Calculated properties

| compound | system | functional | remark | segregation energy relative to an interstitial site in bulk Ta (negative = favorable segregation) [eV] |
|---|---|---|---|---|
| O at the Σ3 (111)[1-10] symmetric tilt grain boundary in bcc Ta | most stable interstitial site, one solute atom per 0.76 nm² | DFT (r2SCAN) | this method missed its lab check | -0.60 |